rev-vdW-DF2 run on Ru(CH3C(O)CHC(CH2)O)(acac)2 adsorbed on Ru(10-11), acac: acetylacetonate (remark: this method missed its lab check; close to its periodic image, so may depend on the cell's size) finished: formation energy relative to Ru(s), CH4(g), H2O(g) and H2(g) = 11.51 eV
optB88-vdW//rev-vdW-DF2 run on SiSiSi adsorbed on the Rh (111) facet (remark: the same calculation in rev-vdW-DF2 missed its lab check; an adsorbate's atoms are at most weakly bonded to each other) finished: energy of formation from SiH4(g) and H2(g) = -3.87 eV
RPBE//rev-vdW-DF2 run on CH2CHO adsorbed on the Mo (321) facet (remark: the same calculation in rev-vdW-DF2 missed its lab check) finished: formation energy relative to CH4(g), H2O(g) and H2(g) = 1.51 eV
rev-vdW-DF2 run on Ni(cyclo[CCHCHCHCH]) adsorbed on Al/Ni-terminated NiAl(110) (remark: this method missed its lab check) finished: formation energy with Ni(s), CH4(g) and H2(g) as reference states = 6.31 eV
DD-PBE0 run on V_O in a-InGaZnO4 (cooling rate 3 K/ps), average over sites, Fermi energy at the conduction band bottom, with respect to ½O2 (remark: a learned potential made the glass; not checked against measurements) finished: formation energy in charge state +2 = 4.14 eV
HSE06 run on N_O defect in a-In-Zn-O (In/Zn = 1/1), O site with initial bond lengths O–Zn 1.97, 1.98, 2.02 Å and O–In 2.21 Å, Fermi level at the CBM, chemical potentials from ½N2 and ½O2 (remark: a learned potential made the glass; not checked against measurements, and a related check on crystals missed; a single hole may be bound too weakly; one site in one model) finished: formation energy in charge state 0 = 4.81 eV
DD-PBE0 run on an interstitial N2 molecule in amorphous Ga-Zn oxide (Ga:Zn = 2:1), at a site beside a void where it rests at charge 0 as an N2 molecule, with N bonded to no metal, and N bonded to Zn at 2.50 Å, Fermi level at the conduction band minimum, against N2 gas (remark: a learned potential made the glass; not checked against measurements; without dispersion; one site in one model) finished: formation energy in charge state 0 = 1.04 eV
optB88-vdW//rev-vdW-DF2 run on CH2NCH2 adsorbed on Ir(111) (remark: the same calculation in rev-vdW-DF2 missed its lab check) finished: formation energy relative to CH4(g), NH3(g) and H2(g) = 1.85 eV
optB88-vdW//rev-vdW-DF2 run on CH2C(CH)O surface species on a NiSi2(111) slab with silicon termination (remark: the same calculation in rev-vdW-DF2 missed its lab check) finished: formation energy relative to CH4(g), H2O(g) and H2(g) = 3.10 eV
r²SCAN run on interstitial O in amorphous In-Ga-Zn oxide (In:Ga:Zn = 2:1:1), at a site where it rests at charge 0 as a peroxide ion, with O bonded to In at 2.18 Å, Ga at 2.19 Å, In at 2.24 Å, and O bonded to In at 2.11 Å, Fermi level at the conduction band minimum, against ½O2 (remark: a learned potential made the glass; not checked against measurements, and a related check on crystals missed; one site in one model) finished: formation energy in charge state 0 = 0.66 eV, formation energy in charge state -2 = -0.66 eV
HISS run on O_i point defect near the interface of a-Al2O3 on a-InGaZnO4, 2.3 Å inside a-InGaZnO4 from interface 1, coordinated by 2 O (q = +2) or by 2 Ga and 1 Zn (q = -2), EF = EV of a-InGaZnO4, O2 molecule reference (remark: one site in one model; the defect moves or rebonds away from this site; not checked against measurements) finished: defect formation energy in charge state 0 = 0.56 eV
HSE06 run on interstitial Cl in a non-crystalline In-Ga-Zn mixed oxide (In:Ga:Zn = 2:1:2 by moles of metal), at a site where it rests at charge -1 as a chloride ion, with Cl bonded to Zn at 2.53 Å, In at 2.57 Å, Zn at 2.66 Å, Fermi level at the conduction band minimum, against ½Cl2 (remark: a learned potential made the glass; not checked against measurements; one site in one model) finished: formation energy in charge state -1 = -0.38 eV